- diamond cubic Si [Fd-3m], C on Si's site next to Ga on Si's site, charge -1, C3v symmetry, local vibrational mode: the highest of 2, 2-fold degenerate: r²SCAN harmonic wavenumber 644 cm-1, harmonic wavenumber (64-site cell, one k-point) 637 cm-1, harmonic wavenumber (¹³C in place of ¹²C at the defect's C) 623 cm-1